Computed values

PET-OMat-S (machine-learned potential) predicts that InGa₂P₃ [I4̄m2] (+3% equibiaxial strain in (001)) has a strain energy per atom of 12.90 meV atom⁻¹ and a mean in-plane stress σ∥ (positive = tensile) of 2.986 GPa.
hybrid DFT (HSE06) predicts that MgMn₂P₂ [P3̄m1] (remark: doubtful) has an arithmetic mean of the Voigt and Reuss shear moduli of 27.16 GPa, an aggregate Young's modulus Y (VRH) of 72.08 GPa, a c11 of 120.0 GPa, a c12 of 63.10 GPa, a c13 of 39.11 GPa and a c33 of 107.7 GPa.